Computed values

Within r²SCAN, neutral O in an interstitial position (O<sub>i</sub>) in CaIrCoSi<sub>2</sub> (calcium iridium cobalt silicide) (space group I-4m2) (25 atoms per supercell, pure elements as reference) is found to have a ΔE<sub>f</sub> of -1.72 eV. A neutral Te interstitial in Sc3Sb2Te (space group P63/mmc) (48-atom cell, from the pure elements) was studied in r²SCAN+SOC (remark: doubtful: it includes the strain energy of another functional's geometry), where its ΔE<sub>f</sub> equals 4.07 eV.